crystal & symmetry & functional & ε2^inter(3 eV) & ε2^inter(5 eV) \\
\hline
Hf3SiC2 & P6_3/mmc & DFT (r2SCAN) & 13 & 8.9 \\